First-principles data

- HfO2 (Pca21), interstitial O next to interstitial O, in its lowest form at each charge: DD-r2SCAN (remark: not checked against measurements) algebraically smallest eigenvalue of P_ij, the elastic dipole tensor, in the 0 charge state (positive if the crystal expands) 12.6 eV, middle principal value of the elastic dipole tensor P_ij at q = 0 (positive = expands the crystal) 13.3 eV, highest principal component of the elastic dipole tensor, P_max (charge state 0, positive for expansion of the host) 27.4 eV
- 4H-silicon carbide (P63mc, #186), vacancy-O pair (V_C–O_C), in the lowest-energy configuration along its migration path: DFT-PBEsol (remark: a rival form or path lies close; not checked against measurements) algebraically smallest eigenvalue of P_ij, the elastic dipole tensor, in the 0 charge state (positive if the crystal expands) -21.8 eV, middle principal value of the elastic dipole tensor P_ij at q = 0 (positive = expands the crystal) 2.8 eV, highest principal component of the elastic dipole tensor, P_max (charge state 0, positive for expansion of the host) 10.3 eV